Calculations on the reaction O-Zr(C5H5)(NMe2)2* + H2O2 → O-Zr(C5H5)(NMe2)(OOH)* + HNMe2 (co-reactant's ligand exchange; following O-H* + ZrCp(NMe2)3 → O-Zr(C5H5)(NMe2)2* + HNMe2; the grafted Zr is bonded to one O of the surface) on α-cristobalite SiO2(101) with 4.9 single silanols per nm² (1.63 nm² cell) with rev-vdW-DF2//r2SCAN+rVV10 (remark: not checked against measurements) yield a pre-reaction adsorption energy (negative = energetically favorable) of -0.38 eV, an energy of the separated products relative to the separated reactants of -0.69 eV, an overall reaction energy at the most favourable site found (isolated reactants → isolated products) of -0.95 eV, a pre-desorption reaction energy E_rxn (vs. separated reactants) of -1.24 eV and an E_des of the gas-phase product of 0.55 eV.